DFT results

formula & theory & remark & result \\
\hline
hexagonal carbon(0001)/argon(111) junction & r2SCAN+rVV10 & - & shortest distance across 3.37 Å; interface dipole 0.00 eV \\
La3Co gate electrode on a-HfO2 & r2SCAN with HSE06 band edges & a learned potential made the glass; doubtful & hole barrier 4.647 eV \\